C4H8N10O8 in P-1, +1.6% equibiaxial strain in (010), other strain components zero by rVV10 (remark: doubtful) -> hole mass (harmonic mean over directions) 6.151 m_e
ordered In0.2Ga0.8N in Cm by r²SCAN+rVV10 -> hole mass (harmonic mean over directions) 0.347 m_e
Lu2SSe2 in C2/m, C2/m order by PBEsol (remark: doubtful: it relaxed to a cell whose proportions differ from the given one's by over 8%) -> hole mass (harmonic mean over directions) 0.338 m_e, energy relative to the Immm order -13.41 meV/atom
CdLi2GeS3Se in Cm by PBEsol (remark: doubtful: two programs disagree under PBEsol) -> hole mass (harmonic mean over directions) 1.202 m_e
Na2NiCrF7 in Imma, -0.5% biaxial strain in the (001) plane by r²SCAN (remark: doubtful) -> hole mass (harmonic mean over directions) 6.873 m_e
ZnLaCsF6 in P312 by MGGAC (remark: doubtful) -> hole mass (harmonic mean over directions) 8.597 m_e
NbSr2N3 in C2/c by r²SCAN -> hole mass (harmonic mean over directions) 1.958 m_e
β-acetonitrile (C2H3N) in Cmc2_1, under an applied pressure of 4 GPa by rVV10 (remark: doubtful) -> hole mass (harmonic mean over directions) 1.320 m_e
CBr4N2S3 in Pna2_1, under an applied pressure of 3 GPa by LDA -> hole mass (harmonic mean over directions) 2.108 m_e
CaSbNO2 in I4/mcm by r²SCAN -> hole mass (harmonic mean over directions) 2.574 m_e
C6Cl2N2S4 in P2_1/c, +2.4% equibiaxial strain in (001), other strain components zero by r²SCAN+D4 (remark: doubtful) -> hole mass (harmonic mean over directions) 3.653 m_e
Hg3CdMg2O6 in C2/m by PBEsol (remark: doubtful) -> hole mass (harmonic mean over directions) 1.597 m_e